DFT results

amorphous In-Ga oxide (In:Ga = 1:5), O atom (bonded to 3 Ga; 3.44 Å from the defect) at interstitial H (charge -1; as a hydroxyl; nearest metals Ga at 2.6 Å, Ga at 2.6 Å, Ga at 2.7 Å, Ga at 2.8 Å and Ga at 2.8 Å)
functional: DFT-r2SCAN
remark: such values missed their lab check; a learned potential made the glass; metals trap two of the electrons, and in HSE06 such forms are almost never as stable as charge +1; includes a lasting rearrangement of the glass
¹⁷O quadrupolar coupling constant C_Q: 6.79 MHz
asymmetry parameter η of the electric field gradient tensor: 0.37

H$_{2}$* → 2 H* on H-precovered Rh(211) (15.0 H/nm²), 1.07 nm² cell
functional: RPBE//rev-vdW-DF2
remark: getting through the layer probably has a higher barrier; it binds differently on the clean surface
ΔΔE_TS (covered − clean, each vs. gas phase): 0.54 eV

the reaction COH* → OH* + C* on Ni/Si-terminated NiSi(111)
functional: harmonic transition-state theory on r²SCAN+rVV10//rev-vdW-DF2
remark: the same calculation in rev-vdW-DF2 missed its lab check on barriers
lg(k$_{fwd}$/s⁻¹) at 200 °C: 10.2
lg(k$_{fwd}$/s⁻¹) at 300 °C: 10.6
lg(k$_{fwd}$/s⁻¹) at 400 °C: 10.9

amorphous HfO2 with 6.7 OH per nm², band of the bend of OH bonded to two Hf (the highest in wavenumber of 5 such; one mode per cell), 1.2 nm² cell
functional: DFT-PBEsol
remark: not checked against measurements; one small patch, and a learned potential made the glass; rough, from few k-points
per-cell infrared absorption intensity summed over x and y in the surface plane: 190 km/mol

ligand substitution [La(H$_{2}$O)$_{9}$]³⁺ + H$_{3}$SiO$_{4}$⁻ → [La(H$_{3}$SiO$_{4}$)(H$_{2}$O)$_{7}$]²⁺ + 2 H$_{2}$O in water, ligand, in any protonation state: silicate
functional: PBE0-D3(BJ)/SMD//B3LYP-D4 with 12 explicit outer waters
remark: the same calculation in ωB97M-V/SMD missed its lab check; the method's mean absolute error on like measurements is 2.2 log units
log10 of the stability constant at 25 °C: 3.9

decomposition CHNH$_{2}$* → CNH$_{2}$* + H* over Si-terminated PtSi(011), indexed with b < a < c
functional: harmonic transition-state theory on r²SCAN+rVV10//rev-vdW-DF2
remark: the same calculation in rev-vdW-DF2 missed its lab check on barriers
lg(k$_{fwd}$/s⁻¹) at 200 °C: -4.2
lg(k$_{fwd}$/s⁻¹) at 300 °C: -1.2
lg(k$_{fwd}$/s⁻¹) at 400 °C: 0.9

perovskite SrTiO3 with 1 La for Sr and 1 Al for Ti in 4 formula units, lowest arrangement found, (110) film at 0% biaxial strain, space group P1, pseudocubic axes a ≤ b
functional: r²SCAN+rVV10
remark: not checked against measurements; for one orientation of the dopants; its symmetry isn't settled; omits the quantum motion that keeps real SrTiO3 non-polar; includes local shifts around the defects
average polar displacement of Ti along a: 0.001 angstrom
average b-axis polar displacement of titanium atoms: 0.006 angstrom
mean polar off-centring of titanium along the c axis: 0.006 angstrom

4H-carborundum, C$_{i}$–Ti$_{Si}$ pair, 4H polytype, charge +2, Cs symmetry, local vibrational mode: the 2nd highest of 2, mainly a stretch of Si-C, in a phonon gap
functional: DFT-r2SCAN
fractional contribution of the defect's carbon atom to the kinetic energy of the mode: 0.40
fraction of the mode's kinetic energy on a Si atom 1.88 Å from the defect's C atom: 0.21
fraction of the mode's kinetic energy on a nearby C atom (larger contribution of 2 such atoms): 0.10
mode kinetic energy fraction on the smaller contributor of 2 nearby C atoms: 0.06
squared amplitude of the mode's normalized mass-weighted eigenvector on one C atom 1.27 Å from the defect's C: 0.03
vibration angle of the defect's C atom with respect to the c-axis: 45 degrees

InGaZnO$_{4}$ quenched into the amorphous state at 270 K ps⁻¹, Zn atom (bonded to 4 O; 3.80 Å from the defect) at interstitial H (charge +1; as a hydroxyl; nearest metals Ga at 2.4 Å, In at 2.6 Å, In at 2.8 Å, Zn at 2.9 Å and Ga at 3.1 Å)
functional: DFT-r2SCAN
remark: such values missed their lab check; a learned potential made the glass
⁶⁷Zn quadrupolar coupling constant C_Q: 25.1 MHz
asymmetry parameter η of the electric field gradient tensor: 0.63

H-transfer step from adsorbed RuH(PF$_{2}$)$_{2}$(PF$_{3}$) to the Ru(0001) surface, RuH(PF$_{2}$)$_{2}$(PF$_{3}$)* → Ru(PF$_{2}$)$_{2}$(PF$_{3}$)* + H*
functional: optB88-vdW//rev-vdW-DF2
remark: this method puts whole depositions too far uphill; a ligand is bound by another atom than usual
reaction energy with each species adsorbed separately: -0.16 eV

gas-phase ion-pair formation e⁻ + BCl3(SMe2) → BCl3⁻ + Me2S⁺ + e⁻
functional: ωB97M-V//ωB97X-D3(BJ)
remark: not checked against measurements
thermodynamic threshold (T = 0 K): 8.81 eV

Si vacancy (V_Si) near the interface of a coherent Si$_{0.75}$Ge$_{0.25}$ film on Si(001), 2.0 Å into the Si from interface 1, at a site bonded to 4 Si
functional: DFT-HSE06
remark: one site in one model; a nearby site is lower; a lower state of another sort isn't counted; this method missed its lab check
ε(0/-1) − E$_{VBM}$, Si$_{0.75}$Ge$_{0.25}$: 0.45 eV
E$_{c}$ − E(0/-1), Si$_{0.75}$Ge$_{0.25}$: 0.46 eV
thermodynamic charge-state transition energy (0/-1) from the top of the silicon valence band: 0.72 eV
(0/-1) charge transition level below the CBM of Si: 0.41 eV
ε(-1/-2) − E$_{VBM}$, Si$_{0.75}$Ge$_{0.25}$: 0.61 eV
E$_{c}$ − E(-1/-2), Si$_{0.75}$Ge$_{0.25}$: 0.30 eV

gas-phase reaction HfCp(NMe2)3 + NH3 → HfCp(NH2)(NMe2)2 + HNMe2
functional: transition-state theory on ωB97M(2)//PBE0-D3(BJ)
remark: not checked against measurements; the barrier from the reactants' complex may be much higher
log10(k′/s⁻¹), with k′ the pseudo-first-order rate constant at 100 Pa co-reactant and 200 °C: -2.4
log10(k′/s⁻¹), with k′ the pseudo-first-order rate constant at 100 Pa co-reactant and 300 °C: -1.7
log10(k′/s⁻¹), with k′ the pseudo-first-order rate constant at 100 Pa co-reactant and 400 °C: -1.1

hydroxylated (-111) face of monoclinic-phase ZrO$_{2}$ with singly coordinated OH at 2.3 nm⁻², bridging OH at 2.3 nm⁻² and molecular H$_{2}$O at 2.3 nm⁻², band of the rock of OH2 bonded to Zr (mixed with the wag of OH2 bonded to Zr; bend of OH bonded to two Zr; one mode per cell), 1.3 nm² cell
functional: rev-vdW-DF2
remark: not checked against measurements
out-of-plane IR intensity per cell: 120 km/mol

diamond-cubic germanium (Fd-3m), O$_{Ge}$, charge -1, 1 unpaired electron, O relaxed off the site, like an interstitial beside a vacancy
functional: DFT-HSE06
remark: from a small supercell, whose images affect the defect strongly; rough, as an atom is too loosely held to be harmonic
on-site force constant of O along the softest direction: 0.7 eV/Å²
intermediate principal on-site spring constant k$_{mid}$ of oxygen: 4.0 eV/Å²
on-site spring constant k$_{max}$ of oxygen in the direction of greatest stiffness: 25.9 eV/Å²

gaseous Mo(C8H12Ge)(CO)3 (C8H12Ge has SMILES [CH2-][Ge]([CH3])([CH3])[c]1cc[cH-]c1), from the crystal with space group P-1, 4 formula units per primitive cell
functional: rev-vdW-DF2
dipole moment μ: 4.47 D
mean Mo-C bond length: 2.231 angstrom
mean Mo-Ge bond length: 3.208 angstrom

Co/Si-terminated CoSi$_{2}$(110) with adsorbed HI
functional: rev-vdW-DF2
remark: some starts fell apart, so it may be short-lived
change in zero-point vibrational energy (ZPVE) upon adsorption: 0.03 eV
Bader charge on the adsorbate (net): 0.11 e
ΔΦ (after minus before adsorption) at one adsorbate per 1.21 nm²: -0.47 eV
upper end of the adsorbate's harmonic vibrational spectrum: 2065 cm⁻¹

diamond cubic Si (Fd-3m), interstitial Nb, net spin 1 μB at charge 0 and 0 μB at charge -1
functional: HISS
remark: such barriers missed their lab check, and real ones can be far lower
E$_{b}$,n (classical, CC diagram, q = 0 before capture): 0.03 eV
Marcus barrier for conduction-band electron capture by the 0 charge state: 0.02 eV

oxygen vacancy near the a-ZrO$_{2}$/a-SiO$_{2}$ interface, 1.2 Å into the amorphous ZrO2 from interface 1, total charge +1, reaction: H in the O vacancy → the vacancy + H on a nearby anion
functional: DFT-r2SCAN
remark: one path at one site in one model; an end point may not be fully relaxed; may include a change elsewhere in the stack; more than one step, with one saddle converged; the path dips below its start; the products have a lower arrangement; only H's modes are counted; not checked against measurements
ΔZPE of the forward barrier for H: -0.051 eV
ΔZPE of the forward barrier for D: -0.036 eV
ΔE$_{ZPE}$,rev (H): -0.164 eV
ΔZPE‡_rev (D): -0.116 eV
ZPE correction to the reaction energy (H): 0.113 eV
difference in zero-point energy between products and reactants, with deuterium: 0.080 eV

vacancy-compensated Bi-doped Pca2₁ ZrO$_{2}$, Bi on 6.25% of cation sites and vacancies on 1.56% of O sites, stress-free, one quasi-random Zr30Bi2O63 cell, single domain, axis 1 the long one and 3 along the polarization as counted from fluorite
functional: r²SCAN+rVV10
remark: not checked against measurements
d$_{33}$: -2.2 pm/V
d$_{31}$: -3.2 pm/V
d$_{32}$: -3.5 pm/V
d$_{15}$: -3.9 pm/V
d$_{24}$: 8.2 pm/V
thin-film piezoelectric coefficient d33,f along c, substrate-clamped: -4.34 pm/V

wurtzite gallium mononitride, Co$_{i}$, charge +2, spin 3/2, about C3v symmetry, nucleus: Ga with 4 N at 1.90 to 2.02 Å and 1 Co at 2.58 Å, 2.58 Å from the atom with the most spin, mean of 3 alike
functional: PBEsol on HSE06 geometries
spin density integrated over the atom's Voronoi cell: -0.001 electrons

bare alpha-Al$_{2}$O$_{3}$ (0001), surface Al atom (bonded to 3 O, and to N of the adsorbate; 0.3 Å above the adsorbate-free surface's top heavy atom; one of 3 alike) beside intact adsorbed Zr(NMe2)4, coverage 0.73 per nm²
functional: r²SCAN on r²SCAN+rVV10 geometries
ground-state Bader charge of Al: 2.46 e
final-state Bader charge of Al, including the core-hole charge: 2.92 e
range of initial-state Al 2p3/2 core-level shifts among like atoms (max − min): 0.06 eV

pair of neutral N and Bi atoms in vacuum, lowest electronic state found, relative to the separate atoms
functional: scalar-relativistic CCSD(T)
remark: not checked against measurements; lacks spin-orbit coupling, which matters here
energy relative to the separated atoms at R = 0.8 Å: 194.7 eV
energy relative to the separated atoms at R = 0.9 Å: 122.6 eV
energy relative to the separated atoms at R = 1 Å: 78.15 eV
energy relative to the separated atoms at R = 1.1 Å: 48.64 eV
energy relative to the separated atoms at R = 1.2 Å: 28.99 eV
energy relative to the separated atoms at R = 1.3 Å: 16.16 eV

amorphous InGaZnO_x (In/Ga/Zn molar ratio 5/1/6), O atom (bonded to 3 In and 1 Zn; 3.88 Å from the defect) at an O vacancy holding one H (charge +1; as H on metal; the missing O was bonded to 4 In; nearest metals In at 1.9 Å, In at 2.3 Å, In at 2.3 Å, In at 2.4 Å and In at 3.8 Å)
functional: DFT-r2SCAN
remark: such values missed their lab check; a learned potential made the glass
¹⁷O quadrupolar coupling constant C_Q: -0.55 MHz
asymmetry parameter η of the electric field gradient tensor: 0.86

Sr3Al2Sn2 (Immm), r2SCAN structure, axes a < b < c
functional: PBEsol + Boltzmann transport with a constant mean free path
remark: the same calculation in r2SCAN missed its lab check; a component's sign depends on the scattering that is assumed; so anisotropic that a polycrystal's value can lie far from the mean
ordinary Hall coefficient R$_{0}$ at 295 K in a weak field parallel to a (negative for electron-like carriers): -2.17 ×10⁻¹⁰ m³/C
ordinary Hall coefficient R$_{0}$ at 295 K in a weak field parallel to b (negative for electron-like carriers): -4.94 ×10⁻¹⁰ m³/C
ordinary Hall coefficient R$_{0}$ in the low-field limit (T = 295 K, H ∥ c, negative for electrons): 4.31 ×10⁻¹⁰ m³/C
directional mean of the ordinary Hall coefficient for ω$_{cτ}$ ≪ 1 at 295 K (R$_{H}$ < 0 for electrons): -0.934 ×10⁻¹⁰ m³/C

clean Al(111) surface, Al atom (bonded to 2 C and Cl) of intact adsorbed AlMe2Cl, coverage 0.91 per nm²
functional: RPBE ΔSCF on r²SCAN+rVV10 geometries
remark: its lab check passed, but had no case like this
binding energy E$_{b}$ of the aluminum 2p3/2 level with respect to the Fermi energy after calibration to one experimental line: 72.94 eV
Al 2p3/2 binding energy shift relative to the substrate peak: 0.29 eV

tetragonal yttrium iridium silicide (YIr$_{2}$Si$_{2}$) (I4/mmm)
functional: LAK
remark: not checked against measurements
ρ₀λ product along a (constant mean free path approximation): 21.5 ×10⁻¹⁶ Ω m²
ρ₀λ product along c (constant mean free path approximation): 12.3 ×10⁻¹⁶ Ω m²
directionally averaged resistivity–mean free path product, constant-λ approximation: 17.2 ×10⁻¹⁶ Ω m²

alpha-quartz silicon(IV) oxide (P3$_{2}$21), P$_{Si}$–N$_{O}$ pair, in its lowest form at each charge
functional: DFT-r2SCAN
remark: the supercell may bias an open shell's anisotropy; not checked against measurements
min eig(P$_{ij}$), elastic dipole tensor, q = +1, E$_{F}$ − E$_{VBM}$ = 0 (positive for expansion): -3.5 eV
intermediate principal double-force moment of the defect (elastic dipole, positive = expansive), charge +1, Fermi level at the top of the valence band: -1.5 eV
largest eigenvalue of the defect force-dipole tensor at charge +1, with the Fermi level at the valence band edge (positive when the defect expands the lattice): -0.2 eV

CCN adsorbed on Ru/Si-terminated CsCl-type RuSi(110)
functional: rev-vdW-DF2
Bader charge on the adsorbate (net): -1.20 e
ΔΦ (after minus before adsorption) at one adsorbate per 0.97 nm²: 1.02 eV
upper end of the adsorbate's harmonic vibrational spectrum: 2137 cm⁻¹

reaction Ir(C2H4)2(acac)* → Ir(C2H4)(acac)* + C2H4* on Ir(211), acac: acetylacetonate
functional: optB88-vdW//rev-vdW-DF2
remark: the same calculation in rev-vdW-DF2 missed its lab check; it probably has a faster way to split; DFT didn't follow the whole path
forward activation barrier from the adsorbed reactant: 0.14 eV
E$_{TS}$ relative to the gas-phase reactant: -2.95 eV

clean Cu(111) surface, C atom (bonded to O and Ru) of intact adsorbed tricarbonyl(1,3-cyclohexadiene)ruthenium, coverage 1.14 per nm²
functional: RPBE ΔSCF on r²SCAN+rVV10 geometries
remark: not checked against measurements; at best metastable, as a reacted form is lower
core-level C 1s binding-energy shift (relative to C bonded to O and Ru in gaseous Ru(chd)(CO)3, after adding the adsorbate-free surface's work function): -1.63 eV

the antiphase boundary on (1 1 1) with displacement vector 1/2[1 -1 0] in L12 Al3Lu
functional: DFT-r2SCAN
remark: not checked against measurements
APB energy: 0.671 J/m^2